{"formula": "clean W(110)", "case": "surface W atom (bonded to 10 W, and to 2 C of the adsorbate; 0.2 Å above the adsorbate-free surface's top heavy atom; one of 2 alike) beside intact adsorbed tricarbonyl(2,3-dimethylbutadiene)ruthenium, surface coverage 0.88 nm⁻²", "xc": "r2SCAN+rVV10", "remark": "at best metastable, as a reacted form is lower", "shortest bond length W-W [Å]": 2.73, "longest bond length W-W [Å]": 3.26, "shortest bond length W-C (to the adsorbate) [Å]": 2.21, "longest bond length W-C (to the adsorbate) [Å]": 2.30}
{"formula": "(010) 180° domain wall in orthorhombic Pca21 Hf0.821Ti0.179O2", "case": "tetragonal order parameter reversed, polar layers in phase, local symmetry Pbca, one randomly generated arrangement with 168 sites", "xc": "HSE06 on r2SCAN+rVV10 geometries", "remark": "not checked against measurements", "wall energy [mJ/m²]": 17, "mean barrier for the wall to move one step, held flat (with oxygen crossing the cation plane) [mJ/m²]": 268}
{"formula": "a-InGaZnO (In:Ga:Zn = 2:1:1)", "case": "O atom (neighbours In at 2.08 Å (which has 5 O), In at 2.13 Å (6 O), In at 2.16 Å (5 O); 2.86 Å from the defect) at an O vacancy (charge 0; the missing O was bonded to 2 In and 2 Zn; nearest metals Zn at 1.6 Å, Zn at 1.9 Å, In at 2.1 Å, In at 2.5 Å and Ga at 3.4 Å), 1 eV broadening applied, energy calibrant: measured ZnO peak", "xc": "r2SCAN with a full core hole", "remark": "not checked against measurements; a learned potential made the glass", "peak cross-section of the O K-edge absorption (1st of 3 peaks) [Mb]": 1.18, "peak cross-section of the O K-edge absorption (2nd of 3 peaks) [Mb]": 0.63, "peak cross-section of the O K-edge absorption (3rd of 3 peaks) [Mb]": 0.52}
{"formula": "Si–O scission (cluster: Si(OSiH3)2(CH3)-OSiH3, model for: low-k OSG, etchant: aq. HF2⁻)", "case": "3 additional explicit water molecules, 1 M etchant, associative mechanism", "xc": "PBE0-D3(BJ)/SMD//B3LYP-D4", "remark": "this method missed its lab check; the change with temperature is unreliable", "log10 of the Eyring rate per bond in s⁻¹ (80 °C, 1 mol/L of etchant)": 0.5}
{"formula": "Ti(NEt2)4 adsorbed on bare C54-TiSi2(001)", "case": "coverage 0.64 per nm², intact", "xc": "r2SCAN+rVV10", "remark": "not checked against measurements; the thin slab distorts; the surface is metastable, as it has a lower form", "adsorption energy (negative if bound) [eV]": -1.90}
{"formula": "isolated neutral F–Zr diatomic system", "case": "classical trajectories on the repulsive branch of the lowest potential curve found, at the stated c.m. energy", "xc": "scalar-relativistic ωB97M-V", "remark": "not checked against measurements", "momentum-transfer cross section (at 100 eV) [Å²]": 2.70, "momentum-transfer cross section (at 300 eV) [Å²]": 1.66, "momentum-transfer cross section (at 1000 eV) [Å²]": 0.842, "momentum-transfer cross section (at 3000 eV) [Å²]": 0.379}
{"formula": "bare α-Al2O3(0001)", "case": "ordered monolayer of the phosphonic acid C18H39O3P (R-PO(OH)2 → RPO3H* + H*, R = octadecyl, H* on a surface anion), 5.11 molecules per nm², 1 per cell", "xc": "rev-vdW-DF2", "remark": "this kind of calculation missed its lab check; such changes were mostly too negative; protons moved, so the layer isn't quite the equation's product; includes a rearrangement of the surface", "change in work function on coating (the step in the vacuum level, with no band bending) [eV]": -0.18}
{"formula": "clean RuAl(110) surface", "case": "Si atom (in SiH; bonded to H, and to 2 Ru of the surface) of reacted SiH3 (split into SiH (on Ru) and 2 × H (on Ru)), surface coverage 1.00 nm⁻²", "xc": "PBEsol ΔSCF on r2SCAN+rVV10 geometries", "remark": "its lab check passed, but had no case like this; other products may be lower", "core-level Si 2p3/2 binding energy (from the Fermi level, calibrated to one measured line) [eV]": 99.37}
{"formula": "gaseous Zr(OH)2", "case": "name: dihydroxozirconium", "xc": "PBE0-D3(BJ)//ωB97X-D3(BJ)", "remark": "the singlet is spin-contaminated, so the true gap may differ much; a ground state's spin is unsure", "electronic energy of the singlet relative to the triplet [eV]": 0.07}
{"formula": "an isolated pair of neutral He and Ne atoms", "case": "lowest electronic state found, relative to the separate atoms", "xc": "scalar-relativistic ωB97M-V", "remark": "the same calculation in r2SCAN missed its lab check on noble gases' repulsion below 80 eV", "interaction energy (1.2 Å apart) [eV]": 4.469, "interaction energy (1.3 Å apart) [eV]": 2.915, "interaction energy (1.4 Å apart) [eV]": 1.891, "interaction energy (1.5 Å apart) [eV]": 1.220, "interaction energy (1.6 Å apart) [eV]": 0.782, "interaction energy (1.8 Å apart) [eV]": 0.315}
{"formula": "TiN(111) with θ(O) = 1 at the next N sites and θ(H) = 1/3 on top of the O", "case": "reaction O-H* + HfCl4 → O-HfCl3* + HCl at a full inhibitor layer of trimethoxy(propyl)silane (bound by Si(nPr)(OMe)3 + H* → SiC5H13O2* + CH4O; 1.8 per nm²), less one molecule per cell,, cell footprint 1.62 nm², gas pressure set to 10 Pa", "xc": "transition-state theory on rev-vdW-DF2//r2SCAN+rVV10", "remark": "not checked against measurements; with estimated vibrations", "Arrhenius activation energy of the reaction from the adsorbed state (250 °C) [eV]": 0.61, "log10 of the rate constant of the reaction from the adsorbed state in s⁻¹ (250 °C)": 7.2, "log10 of the reverse rate constant in s⁻¹ (250 °C)": 3.4, "Arrhenius activation energy of desorption of the gaseous product (250 °C) [eV]": 0.24, "log10 of the rate constant of desorption of the gaseous product in s⁻¹ (250 °C)": 12.0, "log10 of the reaction probability per collision (250 °C)": 0.0}
{"formula": "TiCl4 adsorbed on Si0.5Ge0.5(100)-(2×1), with one Cl on each dimer atom", "case": "coverage 0.82 per nm², intact", "xc": "ωB97M-V//r2SCAN+rVV10", "remark": "not checked against measurements; one random arrangement of the alloy", "adsorption energy (negative if bound) [eV]": -0.35}
{"formula": "hydroxylated (001) surface of anatase TiO2 with 4.7 terminal OH groups per nm²", "case": "C atom (in C9H21O3Ti; bonded to H, O and 2 C; one of 3 alike) of the adsorbed product of the step O-H* + Ti(OiPr)4 → O-Ti(OiPr)3* + iPrOH, surface coverage 0.78 nm⁻²", "xc": "r2SCAN ΔSCF on r2SCAN+rVV10 geometries", "remark": "its lab check passed, but had no case like this; the real surface's full reconstruction is left out; the product may have lower forms", "core-level C 1s binding energy (from the vacuum level of the adsorbate-free surface, calibrated to one measured line) [eV]": 291.31}
{"formula": "lutetium monosilicide", "sg": "Cmcm, no. 63", "case": "single-crystalline, (001) top surface, in-plane current with I ⟂ [100], specularity parameter p = 0 at all surfaces", "xc": "r2SCAN + a Boltzmann size-effect model", "remark": "not checked against measurements; its bulk resistivity comes from a calculation that missed its lab check", "thin-film resistivity at 295 K (5 nm thick) [μΩ cm]": 90.9, "thin-film resistivity at 295 K (10 nm thick) [μΩ cm]": 60.7, "thin-film resistivity at 295 K (20 nm thick) [μΩ cm]": 44.9}
{"formula": "cubic boron arsenide", "sg": "F-43m, no. 216", "case": "O dopant on an As site (O_As), q = +1, O displaced from the lattice site after relaxation", "xc": "DFT-HSE06", "remark": "from a small supercell, whose images affect the defect strongly", "on-site force constant of O (softest direction) [eV/Å²]": 5.9, "on-site force constant of O (intermediate direction) [eV/Å²]": 11.2, "on-site force constant of O (stiffest direction) [eV/Å²]": 28.7}
{"formula": "isolated neutral Li–Ni diatomic system", "case": "lowest state found, positive when the dipole vector (− to +) points toward Ni", "xc": "scalar-relativistic r2SCAN", "dipole moment (1.3 Å apart) [D]": -2.44, "dipole moment (1.4 Å apart) [D]": -3.31, "dipole moment (1.5 Å apart) [D]": -3.32, "dipole moment (1.6 Å apart) [D]": -3.38, "dipole moment (1.8 Å apart) [D]": -3.62}